Simulation summary

We ran r2SCAN with half a core hole on an O atom (neighbours Ga at 1.80 Å (which has 5 O), Zn at 2.03 Å (5 O), In at 2.11 Å (6 O)) in amorphous multicomponent oxide with In, Ga and Zn cations in a mole ratio of 3:2:1 (defect-free, quenched sample 2, 1 eV broadening, energy scale calibrated to ZnO's measured peak) (remark: such values missed their lab check; a learned potential made the glass) and found that its O K-edge absorption threshold (taken at a cross-section of 0.25 Mb) is 532.07 eV, its centre of gravity of the oxygen K-edge X-ray absorption spectrum over 528–548 eV is 538.99 eV, its O K-edge NEXAFS peak position (1st of 3) is 534.3 eV, its O K-edge photoabsorption peak location (no. 2 of 3) is 540.3 eV and its O K-edge absorption peak energy (3rd of 3 peaks) is 543.3 eV.
When an O atom (neighbours In at 2.05 Å (which has 4 O), In at 2.15 Å (5 O), In at 2.27 Å (5 O); 2.35 Å from the defect) at an O vacancy (charge +2; the missing O was bonded to 2 In and 2 Zn; nearest metals Zn at 2.2 Å, In at 2.5 Å, Zn at 2.6 Å, In at 2.6 Å and Zn at 3.3 Å) in a-InZnO (In:Zn = 1:2) (1 eV broadening, energy scale calibrated to ZnO's measured peak) is calculated with r2SCAN with a full core hole (remark: such values missed their lab check; a learned potential made the glass), the O K-edge absorption threshold (taken at a cross-section of 0.25 Mb) is 530.86 eV, the centre of gravity of the oxygen K-edge X-ray absorption spectrum over 528–548 eV is 537.67 eV, the O K-edge NEXAFS peak position (1st of 4) is 532.4 eV, the O K-edge photoabsorption peak location (no. 2 of 4) is 535.2 eV, the O K-edge absorption peak energy (3rd of 4 peaks) is 539.2 eV and the photon energy of the 4th of 4 absorption maxima at the oxygen K edge is 544.2 eV.
We ran r2SCAN with a full core hole on an O atom (neighbours In at 2.07 Å (which has 5 O), In at 2.23 Å (6 O), In at 2.27 Å (6 O), In at 2.39 Å (5 O); 2.26 Å from the defect) at an O vacancy (charge +2; the missing O was bonded to 3 In and 1 Ga; nearest metals In at 2.2 Å, In at 2.3 Å, Ga at 2.4 Å, In at 2.5 Å and In at 3.3 Å) in amorphous multicomponent oxide with In, Ga and Zn cations in a mole ratio of 2:1:1 (1 eV broadening, energy scale calibrated to ZnO's measured peak) (remark: such values missed their lab check; a learned potential made the glass) and found that its O K-edge absorption threshold (taken at a cross-section of 0.25 Mb) is 531.26 eV, its centre of gravity of the oxygen K-edge X-ray absorption spectrum over 528–548 eV is 538.17 eV, its O K-edge NEXAFS peak position (1st of 2) is 532.8 eV and its O K-edge photoabsorption peak location (no. 2 of 2) is 540.7 eV.
When an O atom (of a hydroxyl; neighbours Ga at 1.85 Å (which has 4 O), In at 2.15 Å (6 O); H at 0.974 Å; 0.97 Å from the defect) at interstitial H (charge +1; as a hydroxyl; nearest metals Ga at 2.4 Å, In at 2.6 Å, In at 2.7 Å, In at 3.0 Å and Ga at 3.1 Å) in a-InGaO (In:Ga = 1:2) (1 eV broadening, energy scale calibrated to ZnO's measured peak) is calculated with LAK with a full core hole on r2SCAN geometries (remark: such values missed their lab check; a learned potential made the glass), the O K-edge absorption threshold (taken at a cross-section of 0.25 Mb) is 534.08 eV, the centre of gravity of the oxygen K-edge X-ray absorption spectrum over 528–548 eV is 539.48 eV, the O K-edge NEXAFS peak position (1st of 2) is 536.2 eV and the O K-edge photoabsorption peak location (no. 2 of 2) is 537.8 eV.
When an O atom (neighbours In at 2.09 Å (which has 5 O), In at 2.15 Å (5 O), In at 2.18 Å (6 O)) in amorphous multicomponent oxide with In, Ga and Zn cations in a mole ratio of 10:1:1 (defect-free, quenched sample 1, 1 eV broadening, energy scale calibrated to ZnO's measured peak) is calculated with r2SCAN with half a core hole (remark: such values missed their lab check; a learned potential made the glass), the O K-edge absorption threshold (taken at a cross-section of 0.25 Mb) is 531.05 eV, the centre of gravity of the oxygen K-edge X-ray absorption spectrum over 528–548 eV is 538.31 eV, the O K-edge NEXAFS peak position (1st of 2) is 533.1 eV and the O K-edge photoabsorption peak location (no. 2 of 2) is 539.8 eV.
We ran r2SCAN with half a core hole on an O atom (neighbours Ga at 1.81 Å (which has 4 O), Zn at 1.93 Å (4 O), Zn at 1.95 Å (4 O)) in a-GaZnO (Ga:Zn = 2:1) (defect-free, quenched sample 7, 1 eV broadening, energy scale calibrated to ZnO's measured peak) (remark: such values missed their lab check; a learned potential made the glass) and found that its O K-edge absorption threshold (taken at a cross-section of 0.25 Mb) is 531.87 eV, its centre of gravity of the oxygen K-edge X-ray absorption spectrum over 528–548 eV is 539.17 eV, its O K-edge NEXAFS peak position (1st of 3) is 536.4 eV, its O K-edge photoabsorption peak location (no. 2 of 3) is 540.6 eV and its O K-edge absorption peak energy (3rd of 3 peaks) is 544.1 eV.
When an O atom (neighbours In at 2.12 Å (which has 5 O), In at 2.13 Å (5 O), Ga at 2.20 Å (5 O), In at 2.38 Å (6 O); 2.22 Å from the defect) at an O vacancy (charge +2; the missing O was bonded to 4 In; nearest metals In at 2.2 Å, In at 2.3 Å, In at 2.3 Å, In at 2.5 Å and In at 3.6 Å) in a-InGaO (In:Ga = 2:1) (1 eV broadening, energy scale calibrated to ZnO's measured peak) is calculated with r2SCAN with a full core hole (remark: such values missed their lab check; a learned potential made the glass), the O K-edge absorption threshold (taken at a cross-section of 0.25 Mb) is 531.33 eV, the centre of gravity of the oxygen K-edge X-ray absorption spectrum over 528–548 eV is 538.07 eV, the O K-edge NEXAFS peak position (1st of 4) is 532.8 eV, the O K-edge photoabsorption peak location (no. 2 of 4) is 534.4 eV, the O K-edge absorption peak energy (3rd of 4 peaks) is 538.3 eV and the photon energy of the 4th of 4 absorption maxima at the oxygen K edge is 544.2 eV.
We ran LAK with a full core hole on r2SCAN geometries on an O atom (neighbours Ga at 1.85 Å (which has 4 O), Zn at 1.90 Å (4 O), Zn at 2.07 Å (5 O)) in a-InGaZnO4 obtained at a quenching rate of 3 K ps⁻¹ (defect-free, quenched sample 5, 1 eV broadening, energy scale calibrated to ZnO's measured peak) (remark: such values missed their lab check; a learned potential made the glass) and found that its O K-edge absorption threshold (taken at a cross-section of 0.25 Mb) is 532.02 eV, its centre of gravity of the oxygen K-edge X-ray absorption spectrum over 528–548 eV is 538.46 eV, its O K-edge NEXAFS peak position (1st of 3) is 534.7 eV, its O K-edge photoabsorption peak location (no. 2 of 3) is 540.2 eV and its O K-edge absorption peak energy (3rd of 3 peaks) is 545.7 eV.
We ran r2SCAN with half a core hole on a random O atom in a-Ga2O3 (defect-free) (remark: such values missed their lab check; a learned potential made the glass) and found that its onset energy E_onset of the O K absorption edge at 0.25 Mb (average of 64 site values, 1 eV broadening, calibrated against the measured ZnO peak) is 532.93 eV, its minimum O K-edge absorption onset over 64 sites (cross-section threshold 0.25 Mb, 1 eV broadening, calibrated to the measured ZnO peak) is 531.88 eV, its highest O K-edge XAS onset energy among 64 sites (at a cross section of 0.25 Mb, broadened by 1 eV, aligned to the experimental ZnO peak) is 533.96 eV, its 1σ width of the distribution of O K-edge absorption onset energies over 64 sites is 0.41 eV, its mean O K-edge absorption onset over the 3 sites bonded to 2 Ga (cross-section threshold 0.25 Mb, 1 eV broadening, calibrated to the measured ZnO peak) is 532.06 eV and its mean O K-edge absorption onset over the 56 sites bonded to 3 Ga (cross-section threshold 0.25 Mb, 1 eV broadening, calibrated to the measured ZnO peak) is 532.98 eV.
When an O atom (neighbours Ga at 1.83 Å (which has 4 O), Zn at 2.03 Å (4 O), Zn at 2.03 Å (4 O), Zn at 2.11 Å (5 O)) in a-GaZnO (Ga:Zn = 1:2) (defect-free, quenched sample 3, 1 eV broadening, energy scale calibrated to ZnO's measured peak) is calculated with LAK with a full core hole on r2SCAN geometries (remark: such values missed their lab check; a learned potential made the glass), the O K-edge absorption threshold (taken at a cross-section of 0.25 Mb) is 532.18 eV, the centre of gravity of the oxygen K-edge X-ray absorption spectrum over 528–548 eV is 538.53 eV, the O K-edge NEXAFS peak position (1st of 2) is 535.4 eV and the O K-edge photoabsorption peak location (no. 2 of 2) is 543.9 eV.
When an O atom (neighbours Zn at 1.96 Å (which has 4 O), Zn at 1.97 Å (3 O), Zn at 2.05 Å (4 O), Zn at 2.09 Å (4 O); 2.95 Å from the defect) at an O vacancy (charge 0; the missing O was bonded to 2 Ga and 1 Zn; nearest metals Ga at 1.6 Å, Ga at 1.8 Å, Zn at 2.5 Å, Zn at 3.0 Å and Zn at 3.4 Å) in a-GaZnO (Ga:Zn = 1:5) (1 eV broadening, energy scale calibrated to ZnO's measured peak) is calculated with r2SCAN with half a core hole (remark: such values missed their lab check; a learned potential made the glass), the O K-edge absorption threshold (taken at a cross-section of 0.25 Mb) is 531.41 eV, the centre of gravity of the oxygen K-edge X-ray absorption spectrum over 528–548 eV is 538.90 eV, the O K-edge NEXAFS peak position (1st of 2) is 533.6 eV and the O K-edge photoabsorption peak location (no. 2 of 2) is 543.9 eV.
We ran r2SCAN with a full core hole on an O atom (neighbours Zn at 1.89 Å (which has 4 O), In at 2.01 Å (5 O), In at 2.12 Å (6 O)) in amorphous multicomponent oxide with In, Ga and Zn cations in a mole ratio of 1:4:1 (defect-free, quenched sample 5, 1 eV broadening, energy scale calibrated to ZnO's measured peak) (remark: such values missed their lab check; a learned potential made the glass) and found that its O K-edge absorption threshold (taken at a cross-section of 0.25 Mb) is 531.39 eV, its centre of gravity of the oxygen K-edge X-ray absorption spectrum over 528–548 eV is 538.45 eV, its O K-edge NEXAFS peak position (1st of 4) is 533.4 eV, its O K-edge photoabsorption peak location (no. 2 of 4) is 537.0 eV, its O K-edge absorption peak energy (3rd of 4 peaks) is 541.3 eV and its photon energy of the 4th of 4 absorption maxima at the oxygen K edge is 547.0 eV.